PBEsol predicts that tin substituting for niobium in fergusonite YNbO4 (1-in-4 replacement) has a net spin moment of the cell of 1 μB and a largest spin moment on one atom of 0.196 μB.

PBEsol gives silicon substituting for nitrogen (site 1 of 5) in Ga2Al2BN5 (space group Imm2) (10% Si-doped) (remark: doubtful) a net spin moment of the cell of 0.248 μB and a largest spin moment on one atom of 0.084 μB.

r2SCAN gives a neutral Ru-on-Hf antisite in Hf2Ru6C (space group Fm-3m) (36-atom cell, from the pure elements) a defect formation energy of 2.03 eV.

HSE06 gives Rb substituting for Ba in BaMgSiS4 (space group P21/m) (1 in 4) (remark: doubtful: it includes the strain energy of another functional's geometry) a substitution energy of 3.26 eV.